Formula & Symmetry & Method & Remark & Mixing enthalpy with respect to P2/m ZrTiS4 and P2/m ZrTiSe4 [meV atom⁻¹] \\
\hline
S2 Se2 Ti1 Zr1 & P2/m & r2SCAN+D3(BJ) & doubtful: the cell and its end members may not have kept one structure & 11.70 \\